Simulation summary

MoFe4 (I4/m, #87), (110) surface plane, slab thickness = 4.5 Å by r²SCAN (remark: doubtful: it includes the strain energy of another functional's geometry) → surface energy 2.81 J/m2
DyRuAsO (P4/nmm, #129), (100) surface plane, slab thickness = 4.0 Å by SOGGA → surface energy 1.57 J/m2